DFT results

We ran PBEsol on HSE06 geometries on an N vacancy (charge +3; 3.6 Å into the GaN from the interface at the N face (000-1) of GaN; nearest its centre are Ga at 2.4 Å, Ga at 2.4 Å and Ga at 2.4 Å) in a stack of Al₀.₂₅Ga₀.₇₅N grown pseudomorphically on GaN(0001) (remark: atoms' shifts narrowly missed their lab check; one small model of the interface; the alloy is an ordered stand-in) and found that its initial-state contribution to the defect-induced Ga 2p binding-energy shift ΔEB, averaged over 3 atoms at a distance of 2.4 Å from the defect center is 1.91 eV, its defect-induced Ga 2p BE shift in the initial-state approximation (one atom, 2.5 Å from the defect center) is 1.69 eV, its initial-state N 1s binding-energy shift caused by the defect, mean over 2 atoms 3.2 Å from the defect's centre, the 3rd highest in value of 3 sorts there is 1.14 eV, its initial-state N 1s binding-energy shift caused by the defect, mean over 7 atoms 3.2 Å from the defect's centre, the 2nd highest in value of 3 sorts there is 1.27 eV, its initial-state N 1s binding-energy shift caused by the defect (mean over 2 atoms 3.2 Å from the defect's centre, the highest in value of 3 sorts there) is 1.31 eV and its defect-induced Ga 2p BE shift in the initial-state approximation (one atom, 3.2 Å from the defect center) is 1.15 eV.